Calculated properties

Crystal  Symmetry  System  Theory  Remark  Result
zinc-blende SiGe  -  point defect F_i, chemically ordered alloy, total spin moment of 0 μ_B in the +1 charge state and 1 μ_B in the 0 charge state  HSE06 + one-dimensional multiphonon theory  the same atoms are lower as another defect; one charge is never the lowest (negative U); such values missed their lab check badly, and real capture can be far faster  direct multiphonon capture cross-section at 300 K (hole capture at charge 0) 2.6e-18 cm²; direct multiphonon capture cross-section at 150 K (hole capture at charge 0) 2.6e-20 cm²; direct multiphonon capture cross-section at 450 K (hole capture at charge 0) 2.4e-17 cm²; direct multiphonon capture coefficient at 300 K (hole capture at charge 0) 4.5e-11 cm³/s; activation energy of the capture cross-section near 300 K (hole capture at charge 0) 0.16 eV
IGZO  P2/m, monoclinic  Li_Zn–Va_In pair, with an ordered cation distribution, In sublattice site surrounded by 6 O at 2.19 Å on average, net spin moment 3 μB when the charge is +1 and 2 μB when it is 0  DD-r²SCAN + one-dimensional multiphonon theory with HSE06 coupling  the same atoms are lower as another defect; from an extrapolated curve; other routes probably dominate; such values missed their lab check badly, and real capture can be far faster  direct multiphonon capture cross-section at 300 K (electron capture at charge +1) 1.9e-21 cm²
α-quartz SiO2  P3221  Cr on Si's site, net spin 1 μB at charge +1 and 2 μB at charge 0  HISS + one-dimensional multiphonon theory with HSE06 coupling  depends on where the coupling is taken; such values missed their lab check badly, and real capture can be far faster  direct multiphonon capture cross-section at 300 K (hole capture at charge 0) 2.8e-16 cm²
monoclinic hafnium oxide  P2_1/c, monoclinic  point defect Ir_Hf, total magnetic moment 1 μB for q = -4 and 0 μB for q = -5, metastable configuration at q = -4  HISS + one-dimensional multiphonon theory with HSE06 coupling  it has rearranged away from the named sites; one charge is never the lowest (negative U); an unsure charge correction; the repulsion is overstated; such values missed their lab check badly, and real capture can be far faster  direct multiphonon capture cross-section at 300 K (electron capture at charge -4) 1.4e-21 cm²
4H-silicon carbide  -  point defect Pt_i, spin-polarized, total moment 1 μB at charge state +1 and 0 μB at charge state 0  r²SCAN + one-dimensional multiphonon theory with HSE06 coupling  other routes probably dominate; such values missed their lab check badly, and real capture can be far faster  direct multiphonon capture cross-section at 300 K (electron capture at charge +1) 1.9e-20 cm²
HfZrO4  Pc  Cu on Hf's site, net spin 3 μB at charge 0 and 2 μB at charge -1  r²SCAN + one-dimensional multiphonon theory with HSE06 coupling  the same atoms are lower as another defect; the spin is unsure; the host also self-traps holes; from an extrapolated curve; near or past the s-wave limit, so it only shows fast capture; such values missed their lab check badly, and real capture can be far faster  direct multiphonon capture cross-section at 300 K (hole capture at charge -1) 6e-15 cm²
beta-silicon nitride  -  Ge_Si–Va_N pair, at the N site with 3 Si neighbors (average distance 1.73 Å), spin moment 0 μB in the +1 charge state and 1 μB in the 0 charge state, with the +1 charge state in a metastable structure  r²SCAN + one-dimensional multiphonon theory with HSE06 coupling  from an extrapolated curve; other routes probably dominate; depends on where the coupling is taken; such values missed their lab check badly, and real capture can be far faster  direct multiphonon capture cross-section at 300 K (electron capture at charge +1) 1.9e-22 cm²
m-zirconia  -  point defect H_i, spin-polarized, total moment 0 μB at charge state +1 and 1 μB at charge state 0  HISS + one-dimensional multiphonon theory with HSE06 coupling  one charge is never the lowest (negative U); from an extrapolated curve; near or past the s-wave limit, so it only shows fast capture; such values missed their lab check badly, and real capture can be far faster  direct multiphonon capture cross-section at 300 K (electron capture at charge +1) 1.3e-13 cm²
germanium  -  point defect Rh_Ge, spin-polarized, total moment 1 μB at charge state 0 and 0 μB at charge state -1  DD-r²SCAN + one-dimensional multiphonon theory with HSE06 coupling  the carrier changes its orbital on the way; from an extrapolated curve; such values missed their lab check badly, and real capture can be far faster  direct multiphonon capture cross-section at 300 K (electron capture at charge 0) 3e-15 cm²
CuAu-I ordered InGaAs2  P-4m2  Pt on Ga's site, net spin 1 μB at charge 0 and 0 μB at charge -1  HISS + one-dimensional multiphonon theory with HSE06 coupling  from an extrapolated curve; other routes probably dominate; such values missed their lab check badly, and real capture can be far faster  direct multiphonon capture cross-section at 300 K (hole capture at charge -1) 4e-16 cm²
gallium nitride  -  point defect Co_Ga, spin-polarized, total moment 4 μB at charge state 0 and 3 μB at charge state -1  r²SCAN + one-dimensional multiphonon theory with HSE06 coupling  other routes probably dominate; such values missed their lab check badly, and real capture can be far faster  direct multiphonon capture cross-section at 300 K (hole capture at charge -1) 5.4e-19 cm²
aluminum nitride  -  point defect Si_Al, spin-polarized, total moment 1 μB at charge state 0 and 0 μB at charge state -1  HISS + one-dimensional multiphonon theory with HSE06 coupling  one charge is never the lowest (negative U); such values missed their lab check badly, and real capture can be far faster  direct multiphonon capture cross-section at 300 K (electron capture at charge 0) 6.8e-17 cm²
silicon  -  Au_Si–In_Si pair, spin-polarized, total moment 1 μB at charge state +1 and 2 μB at charge state 0  HSE06 + one-dimensional multiphonon theory  the spin is unsure; from an extrapolated curve; other routes probably dominate; such values missed their lab check badly, and real capture can be far faster  direct multiphonon capture cross-section at 300 K (hole capture at charge 0) 1.4e-15 cm²; direct multiphonon capture cross-section at 150 K (hole capture at charge 0) 1.9e-16 cm²; direct multiphonon capture cross-section at 450 K (hole capture at charge 0) 3.9e-15 cm²; direct multiphonon capture coefficient at 300 K (hole capture at charge 0) 2.2e-08 cm³/s; activation energy of the capture cross-section near 300 K (hole capture at charge 0) 0.07 eV
α-alumina  R-3c, rhombohedral  point defect Ru_Al, spin-polarized, total moment 0 μB at charge state -1 and 1 μB at charge state -2  HSE06 + one-dimensional multiphonon theory  one charge is never the lowest (negative U); such values missed their lab check badly, and real capture can be far faster  direct multiphonon capture cross-section at 300 K (electron capture at charge -1) 5.2e-23 cm²; direct multiphonon capture cross-section at 150 K (electron capture at charge -1) 1.2e-24 cm²; direct multiphonon capture cross-section at 450 K (electron capture at charge -1) 7.3e-22 cm²; direct multiphonon capture coefficient at 300 K (electron capture at charge -1) 9.8e-16 cm³/s; activation energy of the capture cross-section near 300 K (electron capture at charge -1) 0.17 eV
β-Ga2O3  C2/m  interstitial N, net spin 1 μB at charge 0 and 0 μB at charge -1, in a metastable form at charge 0  HSE06 + one-dimensional multiphonon theory  the carrier changes its orbital on the way; such values missed their lab check badly, and real capture can be far faster  direct multiphonon capture cross-section at 300 K (electron capture at charge 0) 1.8e-16 cm²; direct multiphonon capture cross-section at 150 K (electron capture at charge 0) 2.9e-16 cm²; direct multiphonon capture cross-section at 450 K (electron capture at charge 0) 1.2e-16 cm²; direct multiphonon capture coefficient at 300 K (electron capture at charge 0) 4e-09 cm³/s; activation energy of the capture cross-section near 300 K (electron capture at charge 0) -0.02 eV
zinc-blende GaAs  F-43m  vacancy of Ga, net spin 3 μB at charge 0 and 2 μB at charge -1  HISS + one-dimensional multiphonon theory with HSE06 coupling  the spin is unsure; from an extrapolated curve; near or past the s-wave limit, so it only shows fast capture; such values missed their lab check badly, and real capture can be far faster  direct multiphonon capture cross-section at 300 K (hole capture at charge -1) 3.1e-13 cm²